DFT results

Calculations on a Sb_S center (next to 3 Ta) in TaMoS4 in No. 187 (1 out of 16) with optB86b-vdW yield a DOS within ~0.4 eV of EF of 0.313 states/eV per atom.
Calculations on Cu2Al3 in No. 164 with optB88-vdW yield a DOS within ~0.4 eV of EF of 0.280 states/eV per atom.
With DFT (PBEsol), we obtain for Hf3Zr2N5 in C2/m a DOS within ~0.4 eV of EF of 0.319 states/eV per atom.
Calculations on a neutral Va_Nb center (next to 3 C and 3 N) in Nb3CN2 in No. 187 (24 atoms per supercell) with DFT (PBEsol) yield a DOS within ~0.4 eV of EF of 0.331 states/eV per atom.